First-principles data

| Crystal | System | Method | Remark | Change in vacuum level on adsorption (after minus before) [eV] |
|---|---|---|---|---|
| amorphous SiO$_2$ surface with Si-CH$_3$ species at an areal density of 4.1 nm⁻² | reacted O3 (split into CH3O (with CH3 from the slab, with no bond to the surface) and O2 (on C and Si)), 0.69 nm⁻² coverage | r2SCAN on r2SCAN+rVV10 geometries | one small patch, and a learned potential made the glass; other products may be lower | 0.42 |